Computed values

We ran DFT-r2SCAN on Au3Sn2In in P-6m2 and found that its N(E) within ~0.2 eV of EF is 0.310 states/eV per atom.

We ran DFT-r2SCAN on trigonal Cu1 Pd2 Sn2 in P-3m1 (at the lattice parameters of Pd2AgSn2) and found that its N(E) within ~0.2 eV of EF is 0.302 states/eV per atom.